NH3* → NH2* + H* on Mo(110) already carrying 12.5 × 10¹⁴ CO/cm², A = 1.12 nm²; harmonic transition-state theory on rev-vdW-DF2 (remark: this method missed its lab check on clean surfaces' barriers; any barrier to entering the layer is left out); log10 of the reactive uptake coefficient at 300 °C, excluding site blocking by the layer: -4.3
reaction Ru(acac)2(CO)2* → Ru(CH3C(O)CHC(CH2)O)(acac)(CO)2* + H* on Ru(0001) precovered with 7.5 H per nm², 1.59 nm² cell, acac: acetylacetonate; harmonic transition-state theory on optB88-vdW//rev-vdW-DF2 (remark: the same calculation in rev-vdW-DF2 missed its lab check on clean surfaces' barriers; any barrier to entering the layer is left out; may be too fast, as any rise to the separated fragments isn't counted); log10 of the reactive uptake coefficient at 300 °C, excluding site blocking by the layer: 0.0